DFT results

| formula | space group | case | method | result |
|---|---|---|---|---|
| Cu2CdGeS2Te2 | C2 | I replacing Te (I_Te), 1 in every 8 substituted | HSE06 | calculated largest gap near E_F 0.581 eV; calculated gap between the highest occupied and lowest unoccupied levels 0.000 eV |
| Ta6W5Al | Immm | - | LDA | average DOS within approximately ±0.4 eV of the Fermi level 0.666 states/eV per atom |